{"compound": "orthorhombic HfO2 (hafnium(IV) oxide)", "space_group": "#29", "system": "vacancy–fluorine defect pair (V_Hf–F_O), in its lowest form at each charge", "method": "HSE", "remark": "not checked against measurements", "change in formation energy at a hydrostatic volume change of -1.5% (charge -3, Fermi level at the valence band top) [meV]": 150, "change in formation energy at a hydrostatic volume change of +1.5% (charge -3, Fermi level at the valence band top) [meV]": -157, "change in formation energy at -2% biaxial strain in the (001) plane (charge -3, Fermi level at the valence band top) [meV]": 4, "change in formation energy at +2% biaxial strain in the (001) plane (charge -3, Fermi level at the valence band top) [meV]": -219, "change in formation energy at -1% strain under uniaxial stress along [100] (charge -3, Fermi level at the valence band top) [meV]": -26, "change in formation energy at +1% strain under uniaxial stress along [100] (charge -3, Fermi level at the valence band top) [meV]": 15}
{"compound": "4H-SiC", "space_group": "P63mc", "system": "Cl on C's site, in its lowest form at each charge", "method": "HSE", "remark": "not checked against measurements", "change in formation energy at a hydrostatic volume change of -1.5% (charge +2, Fermi level at the valence band top) [meV]": 244, "change in formation energy at a hydrostatic volume change of +1.5% (charge +2, Fermi level at the valence band top) [meV]": -241, "change in formation energy at -2% biaxial strain in the (001) plane (charge +2, Fermi level at the valence band top) [meV]": 761, "change in formation energy at +2% biaxial strain in the (001) plane (charge +2, Fermi level at the valence band top) [meV]": -444, "change in formation energy at -1% strain under uniaxial stress along [100] in the most favourable orientation (charge +2, Fermi level at the valence band top) [meV]": 240, "change in formation energy at +1% strain under uniaxial stress along [100] in the most favourable orientation (charge +2, Fermi level at the valence band top) [meV]": -61}